At the RPBE on r2SCAN geometries level, tantalum substituting for molybdenum in molybdenum mononitride in Pnma, No. 62 (remark: not checked against measurements; the perfect host can distort, which makes this less sure) shows a dissolution energy of Ta with elemental bulk Ta and Mo as reference states of -1.07 eV. At the DFT (PBEsol) level, the band of the umbrella of CH3 bonded to Si (3 modes per cell) at the reacting site after the step N-H* + SiMe3(NMe2) → N-SiMe3* + HNMe2 on GaN(10-10) slab with a single H adsorbed on every top-layer N and a single NH2 on every top-layer Ga (simulation cell of 1.0 nm²) (remark: not checked against measurements; another conformer than in r2SCAN+rVV10; the product may have lower forms) shows an infrared band strength per cell for out-of-plane polarisation of 22 km/mol. At the HSE06 hybrid DFT level, a native nitrogen interstitial next to yttrium substituting for aluminum in wurtzite aluminum nitride in P6_3mc, No. 186 (charge +1, spin 1, about C1 symmetry, nucleus: N with 4 Al at 1.84 to 1.91 Å, 2.89 Å from the atom with the most spin) shows a p-projected spin magnetization within the atom's PAW sphere of 0.019 electrons. According to r2SCAN meta-GGA, Sb on Al's site in Ga7AlAs8 in F-43m (an ordered alloy) has a N_unpaired (q = +2) of 0.0, a N_unpaired (q = +1) of 1, a N_unpaired (q = 0) of 0.0 and a local magnetic moment on the Sb atom in charge state +1, within its PAW sphere of 0.09 μ_B. At the DD-PBE0 on HSE06 geometries level, Al on Hf's site next to Y on Hf's site in HfO2 in Pca21 (charge -1, spin 1/2, about C1 symmetry, nucleus: Hf with 7 O at 2.02 to 2.29 Å, 2.29 Å from the atom with the most spin) (remark: this charge is never the stable one; the electron may be partly the host's own) shows an integrated spin magnetization in the atom's Voronoi volume of -0.007 electrons. According to r2SCAN molecular dynamics, the recoil ejection of F from the surface of reconstructed amorphous InGaZnO4 with OH, plus 5.2 HF per nm² (one trajectory with 6.383 eV imparted along the outward normal to F lying 0.69 Å below the uppermost atom and held to the surface by 1 F-Zn bond, 1.16 nm² surface cell at 0 K) (remark: the fragment may still share charge with the slab where its flight was stopped; a learned potential made the glass) has a m(F) within the atomic spheres at t = 6.78 fs of 0.00 μ_B, a m(F) within the atomic spheres at t = 13.95 fs of 0.00 μ_B, a m(F) within the atomic spheres at t = 20.32 fs of 0.00 μ_B, a m(F) within the atomic spheres at t = 28.45 fs of 0.00 μ_B, a m(F) within the atomic spheres at t = 37.25 fs of 0.00 μ_B and a m(F) within the atomic spheres at t = 46.25 fs of 0.21 μ_B. According to r2SCAN on HSE06 geometries, nitrogen substituting for oxygen next to nitrogen substituting for oxygen in θ-alumina (charge -1, spin 1/2, on the O site with 3 Al at a mean 1.79 Å and the O site with 3 Al at a mean 1.79 Å, about C2h symmetry, nucleus: O with 3 Al at 1.75 to 1.90 Å, 2.81 Å from the atom with the most spin, mean of 4 alike) (remark: this charge is never the stable one; in a test radical the isotropic part was over 25% off the all-electron value) has an isotropic part of the ¹⁷O hyperfine tensor of -1.53 MHz and an A_dip(¹⁷O) (A∥ = A_iso + 2A_dip) of -1.13 MHz. According to r2SCAN meta-GGA, N_O defect near the interface between amorphous HfO2 and the amorphous InGa3Zn2O8 beneath it (mixed Ga/Hf/Zn coordination (1/1/1), 0.6 Å inside a-InGa3Zn2O8 from interface 1) (remark: one site in one model; a metastable level in HSE06; the glass itself may hold the carrier; includes a wider rearrangement of the stack; not converged with the cell's size; an unsure charge correction; the same calculation in HSE06 missed its lab check) has a +5/+4 CTL referenced to the VBM of amorphous InGa3Zn2O8 of 0.88 eV. According to r2SCAN+rVV10, the reaction S-S + H2O → S-OH + H-S of one molecule with one S-S bond in a-GeS2 (at one 2.06 Å bond picked for a low transition state, with the attacked S bonded to 1 S and 1 Ge, and the leaving S to 1 S and 1 Ge at an angle of 106° to the bond, at the transition state) (remark: a learned potential made the glass; other bonds change too) has an imaginary frequency ν‡ with the rest of the glass network frozen of 86 cm-1, a S–S distance between the attacked center and the leaving atom of 3.08 Å, a distance between the attacked S and the O of the molecule of 2.96 Å, an interatomic distance between the reacting molecule's O and the migrating H of 0.97 Å and a distance between the leaving S and the transferred H of 2.22 Å. According to r2SCAN+rVV10, a ruthenium interstitial in GaAlSb2 in P-4m2, No. 115 (alloy with ordered site occupancies) (remark: the spin is unsure; a lower state may be missing) has a N_unpaired (q = +2) of 0.0, a N_unpaired (q = +1) of 1, a N_unpaired (q = 0) of 2, a local magnetic moment on the Ru atom in charge state +1, within its PAW sphere of 0.87 μ_B and a local magnetic moment on the Ru atom in charge state 0, within its PAW sphere of 1.54 μ_B. At the r2SCAN+rVV10 level, the reaction SiH2Cl* → SiH2* + Cl* (further dissociation; following SiH2Cl2 → SiH2Cl* + Cl*; the grafted Si is bonded to three Ta of the surface) on Ta(110) clean surface (surface supercell of 1.23 nm²) (remark: not checked against measurements; its electronic state is in doubt) shows a reaction energy (ΔE_rxn) of -1.33 eV. At the optB86b-vdW on r2SCAN geometries level, Sn(i) migration in zirconium diboride in P6/mmm, No. 191 (remark: not checked against measurements; a lower path may be missing) shows an activation energy for migration within the (001) plane of 3.69 eV, an Em (3D), upper bound of 6.30 eV and an interstitial migration energy Em along a path that never takes a substitutional site of 1.97 eV.